{"formula": "amorphous Si₀.₁₆Se₀.₈₄", "xc": "r²SCAN+D3", "remark": "a learned potential made the glass", "energy of formation [eV/atom]": -0.147}